First-principles data

DFT-r2SCAN gives CaIr2Ga2 [Fddd] a bulk modulus of 104 GPa.

DFT-r2SCAN gives Hf4C3 [C2/m] a bulk modulus of 194 GPa.

DFT-r2SCAN predicts that T′-Sm2CuO4 [I4/mmm] has a bulk modulus of 157 GPa.

DFT-r2SCAN gives Cr4InCuTe8 [F-43m] a bulk modulus of 55 GPa.